With r2SCAN with spin–orbit coupling, we obtain for electrons in ZnAl2O4 spinel [Fd-3m] a peak thermoelectric power factor per relaxation time at 300 K of 2.5 ×10¹⁰ W/(m K² s), a peak thermoelectric power factor per relaxation time at 600 K of 7.0 ×10¹⁰ W/(m K² s) and a peak thermoelectric power factor per relaxation time at 900 K of 13 ×10¹⁰ W/(m K² s).

With r2SCAN+U and HSE06, we obtain for Ca5Co2Sc2O12 [C2] (remark: signs depend on the cell's orientation) a piezoelectric tensor component e14 of 0.03 C m⁻², a piezoelectric tensor component e16 of -0.09 C m⁻², a piezoelectric tensor component e21 of 0.05 C m⁻², a piezoelectric tensor component e22 of 0.07 C m⁻², a piezoelectric tensor component e23 of 0.09 C m⁻² and a piezoelectric tensor component e25 of -0.03 C m⁻².

With r2SCAN, we obtain for Ca4NF5 [Immm] (at 300 K) an intragranular κ_lat along the a axis (grain size 100 nm) of 5.6 W m-1 K-1, a lattice thermal conductivity κL of an individual 100 nm crystallite along the b axis of 3.3 W m-1 K-1 and a lattice thermal conductivity along the c axis within a single 100 nm grain of 2.4 W m-1 K-1.

Calculations on CaY2S4 [Pnma] (at 300 K) with r2SCAN yield a median mean free path (MFP) of heat-conducting phonons of 28 nm, a v_median of heat-carrying phonons of 2.8 km s⁻¹ and a thermal-conductivity-weighted median phonon lifetime of 8.5 ps.